Computed values

Compound & Symmetry & Theory & Magnetic moment [μB per atom] \\
\hline
BeCu2SiTe4 & I-4 & r2SCAN+rVV10 & 0.00 \\